First-principles data

crystal & space group & system & functional & remark & result \\
\hline
RhAl intermetallic & Pm$\bar{3}$m, cubic & Br$_{\mathrm{i}}$, Br absorbed from Br$_{2}$ gas into its preferred site, coordinated to 2 Al and 4 Rh & r2SCAN & not checked against measurements; the small cell strains the interstitial, raising its energy & dissolution energy neglecting zero-point vibrations 9.47 eV; dissolution energy including zero-point vibrational energy 9.51 eV \\
bare monoclinic HfO2(-111) & - & band of the Hf-F stretch of F bonded to Hf and Mo (mixed with the Hf-F stretch of F bonded to two Hf; the 3rd highest in wavenumber of 3 such; one mode per cell) at the reacting site after the step MoF6 → MoF5* + F*, 1.3 nm² cell & r2SCAN+rVV10 & such values missed their lab check in r2SCAN+rVV10; other bonds also changed, which the equation doesn't show; the product may have lower forms; less sure, as it couples to atoms that were held & harmonic vibrational frequency 431 cm⁻¹ \\
α-Al$_{2}$O$_{3}$ & - & (Ca$_{\mathrm{Al}}$–F$_{\mathrm{O}}$) defect complex, charge +2, spin 1, about C1 symmetry, nucleus: Al with 6 O at 1.80 to 2.13 Å, 6.47 Å from the atom with the most spin & DD-PBE0 on HSE06 geometries & the isotropic part lacks core polarization & ²⁷Al Fermi contact coupling A$_{iso}$ -13.8 MHz; axial part b of the aluminum-27 hyperfine interaction (A∥ = A$_{iso}$ + 2b) 0.35 MHz \\
AlH(CH$_{3}$)$_{2}$* → AlH(CH$_{3}$)* + CH$_{3}$* step on a mixed Al/Ni-terminated NiAl(110) slab carrying 7.5 co-adsorbed Cl per nm² & - & slab area 0.94 × 10⁻¹⁴ cm² per cell & harmonic transition-state theory on RPBE//rev-vdW-DF2 & the layer rearranges into a higher form than its reference, and a lower one may exist & log10 of the forward rate coefficient in s⁻¹ at 200 °C 8.3; log10 of the forward rate coefficient in s⁻¹ at 300 °C 9.0; log10 of the forward rate coefficient in s⁻¹ at 400 °C 9.5 \\
a-GeSe$_{2}$ & - & reaction Se-Se + H2S → Se-SH + H-Se of one molecule with one Se-Se bond, at one 2.35 Å bond picked as typical, with the attacked Se bonded to 1 Se and 1 Ge, and the leaving Se to 1 Se and 1 Ge at an angle of 94° to the bond, in the product & r2SCAN+rVV10 & a learned potential made the glass & QTAIM charge of the attacked Se center -0.09 e; Bader effective charge of the departing Se atom -0.14 e; q$_{Bader}$(S of the molecule) -0.10 e; Bader charge q(H) of the transferred atom -0.03 e \\
gaseous MnCp(CO)(NCMe) & - & name: (acetonitrile)(carbonyl)(cyclopentadienyl)manganese & G0W0@ωB97X-D3(BJ)//ωB97X-D3(BJ) & not checked against measurements; a ground state's spin is unsure & ionisation energy of occupied level 7, counted from the highest, degenerate levels grouped 9.1 eV; ionisation energy of occupied level 8, counted from the highest, degenerate levels grouped 12.4 eV; ionisation energy of occupied level 9, counted from the highest, degenerate levels grouped 12.6 eV; ionisation energy of occupied level 10, counted from the highest, degenerate levels grouped 13.3 eV; ionisation energy of occupied level 11, counted from the highest, degenerate levels grouped 13.4 eV; ionisation energy of occupied level 12, counted from the highest, degenerate levels grouped 13.6 eV \\
TaN & P-62m & Ag migration by the vacancy mechanism, on Ta's site, paired with a vacancy of Ta, rich limits set by the pure elements or spontaneous vacancies, ignoring other compounds & PBEsol on r2SCAN geometries & the same calculation in r2SCAN missed its lab check; may not be converged with the cell's size; diffusion in real samples may be far faster & diffusion activation energy at the equilibrium vacancy concentration under Ta-rich conditions 7.13 eV; diffusion activation energy at the equilibrium vacancy concentration under N-rich conditions 4.44 eV \\
amorphous Si$_{3}$N$_{4}$ substrate covered with NH$_{2}$ at 4.3 per nm² and NH at 4.3 per nm² & - & etch step (*N)3Si(NH2) + HF(g) + HF(g) → (*N)3SiF + HF(g) + NH3(g) (HF replacing NH2, with a second HF as the proton's relay), reaction site: Si, initial bonds to N: 1.72, 1.75, 1.77 and 1.77 Å, bond broken: 1.72 Å, cell area: 1.16 nm² & RPBE//r2SCAN+rVV10 & r2SCAN+rVV10 missed its lab check on barriers; a higher saddle may lie on the way; its edge-sharing tetrahedra may be unusually reactive; one patch of a glass that a learned potential made; one site of one small amorphous model; the saddle covers only a later part of the step; the surface is metastable, as it has a lower form & energy of the transition state with respect to the infinitely separated reactants 0.04 eV \\
W & Pm$\bar{3}$n, cubic & Br$_{\mathrm{i}}$, lowest-energy site, Br coordinated by 5 W & r2SCAN & - & partial charge on bromine from Bader analysis -0.87 e; Br Bader volume 14.5 Å3 \\
wurtzite GaN & P63mc & Mn on Ga's site next to a vacancy of N, charge 0, spin 5/2, about Cs symmetry, nucleus: Ga with 4 N at 1.91 to 1.95 Å, 3.16 Å from the atom with the most spin & PBEsol on HSE06 geometries & - & ⁶⁹Ga nuclear quadrupole coupling eQV_zz/h -7.81 MHz; N↑ − N↓ in the atom's Voronoi cell 0.013 electrons \\
gas-phase reaction Ni(PF3)4 → Ni(PF3)3 + PF3 & - & - & a collision-limit estimate on r2SCAN-D4//PBE0-D3(BJ) & not checked against measurements & upper-bound log10 k(p→∞) at 200 °C, with k in s⁻¹ 1.1; upper-bound log10 k(p→∞) at 300 °C, with k in s⁻¹ 4.5; upper-bound log10 k(p→∞) at 400 °C, with k in s⁻¹ 6.8 \\
Ga-site-doped GaSb (F-43m) with 2.7×10²⁰ Sn atoms per cm³ (1.56% of that sublattice) & - & periodic dopants (q = 0), undoped r2SCAN+rVV10 cell & r2SCAN & not checked against measurements & Δ$_{SOC}$(E$_{F}$ − E$_{C}$) for the undoped host with rigid bands at the same electron concentration n -0.004 eV \\
quartz (SiO$_{2}$) & P3$_{2}$21, trigonal & (C$_{\mathrm{O}}$–Cu$_{\mathrm{i}}$) defect complex, μ$_{tot}$(q = +2) = 1 μB, μ$_{tot}$(q = +1) = 2 μB & r2SCAN & may be a broken-symmetry spin state; the spin is unsure & configuration coordinate displacement ΔQ for the +2/+1 transition 6.87 amu^½ Å; maximum ionic displacement between the +2 and +1 charge states 0.73 angstrom \\
bare WC(0001), ending in W & - & ordered monolayer of the phosphonic acid C4H11O3P (R-PO(OH)2 → RPO3H* + ½ H2, R = butyl), surface density 3.42 molecules per nm², 1 in each cell & BEEF-vdW on rev-vdW-DF2 geometries & this kind of calculation missed its lab check; such changes were mostly too negative & work function change upon coating -2.48 eV \\
1T-ZrS$_{2}$ monolayer, free-standing, with one top-side S point vacancy and one Sr atom & - & - & RPBE on r2SCAN+rVV10 geometries & not checked against measurements; assumes that the spin changes freely & ΔE‡ for downward passage through the sheet, relative to the landing site on the upper face 3.27 eV; activation energy for passing through the sheet from below, starting from the landing site 3.50 eV; trans-sheet penetration energy barrier measured from the deepest adsorption or binding site 3.55 eV \\
hydroxylated β-Ga$_{2}$O$_{3}$(010) with a terminal-OH coverage of 5.8 per nm² and a bridging-OH coverage of 5.8 per nm² & - & reaction O-H* + ZnCl2 → O-ZnCl* + HCl (first ligand exchange), slab model with a 1.37 nm² lateral cell & r2SCAN+rVV10 & this method missed its lab check on barriers; a higher saddle may lie on the way; a lower path may exist; the saddle covers only a later part of the step & activation energy with respect to the adsorbed reactant 1.29 eV \\
adsorbate-free (100) surface of Si$_{0.5}$Ge$_{0.5}$ with p(2×2)-ordered tilted dimers & - & surface Si atom (bonded to Si and 2 Ge, and to P of the adsorbate; 0.7 Å below the adsorbate-free surface's top heavy atom) beside intact adsorbed PH3, θ = 0.82 nm⁻² & HSE06 ΔSCF on r2SCAN+rVV10 geometries & its lab check passed, but had no case like this; one random arrangement of the alloy & Si 2p3/2 core-level binding energy (CLBE, from the surface's pre-adsorption vacuum level, aligned to one measured peak) 104.69 eV; binding energy offset of the silicon 2p3/2 photoemission peak from the substrate's own peak 0.46 eV \\
amorphous phase of In-Ga-Zn-O with 1:4:1 cation stoichiometry & - & O atom (bonded to 2 Ga and 1 Zn; 2.02 Å from the defect) at an O vacancy (charge 0; the missing O was bonded to 1 In, 1 Ga and 1 Zn; nearest metals Ga at 1.5 Å, In at 1.8 Å, Zn at 2.5 Å, Ga at 3.3 Å and Ga at 3.5 Å) & HSE06 on r2SCAN geometries & such values missed their lab check; a learned potential made the glass & ¹⁷O QCC (C_Q) 5.88 MHz \\
Nb_ad on free-standing ML 2H-WS$_{2}$ & - & - & HSE06 & a charge is only barely stable; such values missed their lab check & (+1/+2) charge transition level above the VBM 0.01 eV; (+1/+2) charge transition level below the CBM 2.35 eV; Fermi-level position of the +2/+1 charge-state transition, with the vacuum level as zero -6.10 eV \\
bare (111)-oriented silver surface & - & surface Ag atom (bonded to 9 Ag, and to C of the adsorbate; 0.2 Å above the adsorbate-free surface's top heavy atom) beside the adsorbed product of the step AlMe3 → AlMe2* + Me*, θ = 0.87 nm⁻² & RPBE ΔSCF on r2SCAN+rVV10 geometries & its lab check passed, but had no case like this; the product may have lower forms & binding energy of the Ag 3d5/2 photoemission line (zero at the Fermi level, calibrated using one measured line) 368.16 eV; binding energy offset of the silver 3d5/2 photoemission peak from the substrate's own peak -0.16 eV \\
(Mg, Hf)-codoped wurtzite AlN (25% and 25% of cation sites, respectively) with the dopants ordered into continuous columns parallel to c & - & fully relaxed Al$_{24}$Mg$_{12}$Hf$_{12}$N$_{48}$ supercell, single-domain & PBEsol & the same calculation in r2SCAN+rVV10 missed its lab check & piezoelectric coefficient d$_{33}$ 33.9 pm/V; piezoelectric coefficient d$_{31}$ -11.8 pm/V; piezoelectric coefficient d$_{15}$ -2.0 pm/V; effective piezoelectric coefficient d33,f of a clamped film along c 17.88 pm/V \\
reaction Hf(N(CH3)2)3(NH2)(Cp)* → Hf(N(CH3)2)2(NH2)(Cp)* + N(CH3)2* on Hf/N-terminated HfN(100) & - & - & rev-vdW-DF2 & this method puts whole depositions too far uphill & Δ$_{r}$E for separately adsorbed species -0.54 eV \\
Al$_{7}$BN$_{8}$ & Cm, monoclinic & Li$_{\mathrm{i}}$, ordered phase of the alloy & r2SCAN & - & nearest-neighbor Li-N distance (charge state +1) 1.84 angstrom; nearest-neighbor Li-N distance (charge state 0) 1.82 angstrom \\
cubic ZnSe & - & Sn$_{\mathrm{Zn}}$, μ$_{tot}$(q = +1) = 1 μB, μ$_{tot}$(q = 0) = 0 μB & HSE06 & such barriers missed their lab check, and real ones can be far lower & electron capture barrier E$_{b}$ (classical, CCD, initial charge state q = +1) 0.16 eV; electron capture barrier from Marcus theory (initial charge state +1) 0.16 eV; hole capture barrier E$_{b}$ (classical, CCD, initial charge state q = 0) 0.97 eV; Marcus barrier for hole capture in charge state 0 0.70 eV \\